First-principles data

According to r2SCAN+rVV10, 4H-SiC(000-1), with one H on each top C atom, after adsorbing 12.2 H per nm² (0.98 nm² cell) (remark: a rebuilt layer, which a real surface needn't reach; from a provisional projection; on the hexagonally stacked one of this polytype's two terraces) has an average H–C ICOHP of added H bonded to 1 C of -9.12 eV and a mean H-C bond order (ICOBI) for added H bonded to 1 C of 0.91.